Q: What does LAK give for InTi3N (space group Pm-3m, cubic) (remark: doubtful: it includes the strain energy of another functional's geometry)?
A: The heat of formation is -0.84 eV atom⁻¹.

Task: estimate the N12 result for BiInTeSe (space group R3m, rhombohedral) (1/1 SL).
Answer: volume per atom 30.8 A^3/atom

Task: estimate the DFT-PBEsol result for TaTeSe3 (space group Ama2).
Answer: heat of formation -0.48 eV atom⁻¹

Q: What does DFT-PBEsol give for zinc-blende SiSn?
A: The bulk modulus is 62 GPa.

Task: estimate the DFT (r2SCAN) result for Ni6VTa (space group P21/m, monoclinic) (2/2 SL).
Answer: crystal density 10.56 g/cm3, mean distance to the closest neighbouring atom 2.472 Å, a-axis lattice constant 4.427 Å, lattice constant b 5.003 Å, c-axis lattice parameter 8.296 Å and angle between the a and c axes of the conventional cell 90.02 °

Task: estimate the PET-OMat-S (machine-learned potential) result for ZnRu2V (space group Fm-3m, cubic).
Answer: heat of formation -0.19 eV atom⁻¹

Task: estimate the PET-MAD-S 1.6 (machine-learned potential) result for PdTa (space group P4/nmm, tetragonal).
Answer: heat of formation -0.37 eV atom⁻¹

Task: estimate the PET-MAD-S 1.6 (machine-learned potential) result for LiSePS (space group Pm).
Answer: heat of formation -0.66 eV atom⁻¹